Calculated properties

r2SCAN+rVV10 predicts that a MgO/ZnO superlattice (rock salt, (111) orientation) (alternating 2 and 2 cation planes, zero stress) (remark: not checked against measurements) has an energy with respect to 0.5 rock-salt MgO + 0.5 wurtzite ZnO of 75.1 meV per formula unit.